| Formula | Space group | System | Functional | Remark | Magnetic moment per atom [Bohr magnetons per atom] |
|---|---|---|---|---|---|
| Fe3Ni3C2 | P321 | 1 + 1 superlattice | r2SCAN meta-GGA | - | 0.9 |
| MnNi4Cu3 | P4/mmm, No. 123 | - | DFT-LDA | - | 0.4 |
| TiCo2Pt | P4/mmm, No. 123 | - | WC | - | 0.0 |
| TiCo2Cu | P4/mmm | - | TM | - | 0.2 |
| Fe2Co4ZnSi | P4/nmm, No. 129 | m/n superlattice, m = 2, n = 2 | GGA-PBEsol | - | 1.2 |
| Fe3CoPd2 | P2/m, No. 10 | - | r2SCAN meta-GGA | - | 1.9 |
| Ni2Pd2Au | Pmmn | 2 + 2 superlattice | r2SCAN meta-GGA | - | 0.4 |
| LaGdTa2O8 | P-1 | 2 + 2 superlattice | GGA-PBEsol | - | 0.6 |
| TaTiMn4B2 | Amm2, No. 38 | m/n superlattice, m = 1, n = 1 | r2SCAN meta-GGA | - | 0.5 |
| CrWMn2O8 | C2/m, No. 12 | m/n superlattice, m = 2, n = 2 | GGA-PBEsol | - | 0.8 |
| MgCdCo2Ni2In2 | P-4m2, No. 115 | m/n superlattice, m = 1, n = 1 | HISS | - | 0.4 |
| InCrFBr2 | P4/mmm, No. 123 | - | HSE06 hybrid DFT | - | 0.8 |
| NbCrB3 | C2/m, No. 12 | m/n superlattice, m = 2, n = 2 | GGA-PBEsol | - | 0.1 |
| Fe4Ni2AlGa | P-4m2, No. 115 | m/n superlattice, m = 2, n = 2 | GGA-PBEsol | - | 1.2 |
| Co4Mn2GaSi | P4/mmm, No. 123 | m/n superlattice, m = 1, n = 1 | GGA-PBEsol | - | 1.1 |
| FeNiZn4CdAg | Pmmm | 1 + 1 superlattice | SOGGA | doubtful | 0.3 |
| PuGa2 | P6/mmm | - | r2SCAN meta-GGA | - | 1.9 |
| MnCu2Ag2ZnAl2 | P4mm, No. 99 | m/n superlattice, m = 1, n = 1 | GGA-PBEsol | - | 0.4 |
| Zn2VSe4 | I-4, No. 82 | - | SCAN | - | 0.1 |
| DyH3 | P63/mmc | - | LDA+U+SOC | - | 1.2 |
| Co2PtPdCu2 | P-4m2 | - | GGA-PBEsol | - | 0.7 |
| IrFe2Co2Ni | P2_1, No. 4 | m/n superlattice, m = 2, n = 2 | r2SCAN meta-GGA | - | 1.7 |
| AuMnS2 | P2/c | - | HSE06 hybrid DFT | - | 0.5 |
| RuCoCuGa | P4mm, No. 99 | - | r2SCAN meta-GGA | - | 0.6 |